Within PBE, Zr4CoAu(100) in I422 (6.7 Å slab) is found to have a work function of 3.14 eV.
orthorhombic NiGe(001) in Pnma (8.5 Å slab) was studied in PBE, where its work function equals 4.47 eV.